Computed values

At the HSE06@PBE level, a neutral Te vacancy in Mg3SSeTe in P3m1 (54-atom cell) shows a computed largest energy gap near the Fermi level of 2.150 eV and a computed gap between the highest occupied and lowest unoccupied levels of 2.150 eV. At the HSE06@PBE level, MgCd4ZnSe6 in Pm shows a computed largest energy gap near the Fermi level of 1.840 eV and a computed gap between the highest occupied and lowest unoccupied levels of 1.840 eV. At the HSE06+D3(BJ) level, a N-on-O substitution (next to 1 Ge and 2 Si) in GeSiO4 in No. 65 (1 in 16) (remark: doubtful) shows a computed largest energy gap near the Fermi level of 2.986 eV, a total spin magnetic moment of the cell of 1 μ_B and a largest local spin magnetic moment μ_spin of 0.615 μ_B. At the GFN1-xTB (tight binding) level, a Ga-on-Si substitution (site 1 of 2) in GeSi5N8 in No. 82 (1 in 10) shows a computed largest energy gap near the Fermi level of 3.490 eV and a computed gap between the highest occupied and lowest unoccupied levels of 0.000 eV.